wurtzite GaN (P6<sub>3</sub>mc), N vacancy (V<sub>N</sub>), charge 0, spin 1/2, about Cs symmetry, nucleus: Ga with 4 N at 1.94 to 1.95 Å, 5.57 Å from the atom with the most spin, mean of 4 alike by DD-PBE0 on HSE06 geometries (remark: the isotropic part lacks core polarization) → isotropic hf interaction constant a of ⁶⁹Ga 52.2 MHz, ⁶⁹Ga anisotropic hyperfine parameter b (A∥ = a + 2b) 2.00 MHz